Simulation summary

Crystal & Symmetry & Case & Theory & Remark & Result \\
\hline
Ge-doped InGaZnO₄ (R3m, 11.1% of Ga sites substituted, 1.4×10²¹ cm⁻³) & - & crystal with separate Ga and Zn layers, neutral dopants in a periodic supercell, undoped r2SCAN lattice parameters, without SOC & LAK on r2SCAN geometries & not checked against measurements & Fermi level above the conduction band edge (undoped host with as many electrons in rigid bands) 1.309 eV; density of states at the Fermi level (undoped host with as many electrons in rigid bands) 2.1e+21 per eV per cm³ \\
ordered Hf₀.₅Zr₀.₅O₂ & Pc & Ge-for-Hf substitution (GeHf), polar orthorhombic phase, Hf and Zr in alternate (001) planes, charge -1, spin 1/2, about C1 symmetry, nucleus: O with 1 Ge at 1.86 Å, 1 Hf at 2.14 Å and 1 Zr at 2.20 Å, 1.86 Å from the atom with the most spin & DFT-HSE06 & this charge is never the stable one & isotropic ¹⁷O hyperfine coupling a -73.0 MHz; axial ¹⁷O hyperfine coupling b (A∥ = a + 2b) -16.8 MHz; quadrupole coupling eQVzz/h of ¹⁷O -4.42 MHz; field-gradient asymmetry η 0.69; net spin on the atom (in its Voronoi cell) 0.099 electrons; net s spin on the atom (in its PAW sphere) 0.009 electrons \\